First-principles data

scalar-relativistic LDA gives a neutral Ca atom interacting with a neutral Sn atom in vacuum (ΔE = E_pair − ΣE_atom, lowest electronic state identified) (remark: not checked against measurements) an interaction energy (0.6 Å apart) of 1005.5 eV, an interaction energy (0.7 Å apart) of 586.3 eV, an interaction energy (0.8 Å apart) of 360.6 eV, an interaction energy (0.9 Å apart) of 233.9 eV, an interaction energy (1 Å apart) of 157.2 eV and an interaction energy (1.1 Å apart) of 107.4 eV. ωB97M-V//ωB97X-D3(BJ) predicts that the gas-phase dissociation ZrCl3(OPh)⁺ → ZrCl3⁺ + OPh (remark: not checked against measurements) has a dissociation energy at 0 K of 3.61 eV. ωB97M-V//r2SCAN+rVV10 gives the reaction O-H* + Hf(NMe2)4 → O-Hf(NMe2)3* + HNMe2 (Hf(NMe2)4 = tetrakis(dimethylamido)hafnium) at a full inhibitor layer of acetylacetone (enol) (bound by Hacac + OH* → C5H7O2* + H2O; 3.0 per nm²) on hydroxylated m-ZrO2(-111) with 4.5 × 10¹⁴ bridging OH/cm² (cell footprint 1.33 nm²) (remark: not checked against measurements; the separated products may be too high) a reaction energy (from the separated reactants to the separated products) of 0.86 eV. rev-vdW-DF2 predicts that the reaction ScI3* + AlI2* → AlI3* + ScI2* on Al/Sc-terminated Al3Sc(111) (remark: this method puts whole depositions too far uphill) has a reaction energy (each species adsorbed separately) of 0.71 eV.